bare monoclinic HfO2(-111), ligand transfer O* + GeF4 → O-GeF3* + F*, which hands F to a top Hf atom (originally bonded to 6 O), 1.31 nm² cell by r²SCAN+rVV10 -> zero-point correction to the adsorption energy before reaction 0.06 eV, zero-point correction to the reaction energy (from the separated reactants to the product) 0.04 eV
H-terminated Si(110) (one H per surface Si atom), etch step F2(g) → F (on the site's neighbour Si) + F (on the site's own Si), with the surface's Si-Si parted (the first reaction of F2 near the Si-Si back bond of (*Si)(*SiH)SiF2; once the site has reacted with 1 HF), 1.25 nm² slab model by r²SCAN+rVV10 -> zero-point correction to the adsorption energy before reaction 0 eV, zero-point correction to the reaction energy (from the separated reactants to the product) 0.11 eV
α-quartz SiO2(0001) with 9.7 geminal silanols per nm², reaction O-H* + SiH3(NiPr2) → O-SiH3* + HNiPr2 (first ligand exchange), 1.44 nm² cell by r²SCAN+rVV10 -> zero-point correction to the adsorption energy before reaction -0.01 eV, zero-point correction to the reaction energy (from the separated reactants to the separated products) 0.03 eV
hydroxylated Al2O3(0001) of the α phase, with 15.3 bridging OH groups per nm², reaction O-Zr(NEtMe)3* + H2O → O-Zr(NEtMe)2(OH)* + HNEtMe (co-reactant's ligand exchange; following O-H* + Zr(NEtMe)4 → O-Zr(NEtMe)3* + HNEtMe; the grafted Zr is bonded to one O and two OH of the surface), lateral cell size 1.37 nm² by r²SCAN+rVV10 -> zero-point correction to the adsorption energy before reaction 0.09 eV, zero-point correction to the reaction energy (from the separated reactants to the separated products) 0.09 eV
clean InP(110), etch step *InF + F2(g) → *InF-F + F (on 1 P), where F is shared with In (F2 splitting its F-F bond; once the site has reacted with 1 F2), A = 1.47 nm² per surface cell by r²SCAN+rVV10 -> zero-point correction to the adsorption energy before reaction 0.02 eV, zero-point correction to the reaction energy (from the separated reactants to the product) 0.04 eV
H-terminated Ge(110) (one H per surface Ge atom), etch step (*Ge)(*GeH)GeI2 + HI(g) → (*Ge)GeI3 + *GeH2 (HI breaking the Ge-Ge chain bond; once the site has reacted with 1 HI), 1.36 nm² slab model by r²SCAN+rVV10 -> zero-point correction to the adsorption energy before reaction 0.03 eV